- CaCu5-type SrPt5, biaxially strained by +2.4% in the (10-10) plane, cell otherwise fixed: DFT-PBEsol (remark: without LO-TO splitting) highest Γ-point phonon frequency 195 1/cm
- VMn2 in I4/mmm: DFT-PBEsol (remark: without LO-TO splitting) highest Γ-point phonon frequency 343 1/cm
- TiTaMnNi in F-43m, +1% (001) biaxial strain: DFT (r2SCAN) (remark: without LO-TO splitting) highest Γ-point phonon frequency 267 1/cm
- ordered Fe3Sn0.5Ge0.5 in P4/mmm, in the unit cell of Fe6AlGe: PET-OMat-S (machine-learned potential) (remark: without LO-TO splitting) highest Γ-point phonon frequency 297 1/cm
- Hf3TaCN3 in Immm: DFT-PBEsol (remark: without LO-TO splitting) highest Γ-point phonon frequency 627 1/cm
- TiPt2S2Se4 in P3m1: rVV10 (remark: without LO-TO splitting) highest Γ-point phonon frequency 299 1/cm
- La3Y3Bi3Te2Se in Cm, under 1 GPa: PET-MAD-S 1.6 (machine-learned potential) (remark: without LO-TO splitting) highest Γ-point phonon frequency 151 1/cm
- ZrSi2O6 in Cm, in the unit cell of ZrTi2O6: DFT (r2SCAN) (remark: without LO-TO splitting) highest Γ-point phonon frequency 753 1/cm
- Al4N2PAs in P3m1, in the unit cell of Ga4N2PAs: DFT (r2SCAN) (remark: without LO-TO splitting) highest Γ-point phonon frequency 705 1/cm
- CoNi5 in P4/mmm, uniaxial [110] strain of +1.6%: MACE-MPA-0 (machine-learned potential) (remark: without LO-TO splitting) highest Γ-point phonon frequency 264 1/cm
- MgAl2GeN4 in I-42m: DFT-PBEsol (remark: without LO-TO splitting) highest Γ-point phonon frequency 717 1/cm
- CaMnCoP2 in I-4m2: hybrid DFT (HSE06) (remark: without LO-TO splitting) highest Γ-point phonon frequency 435 1/cm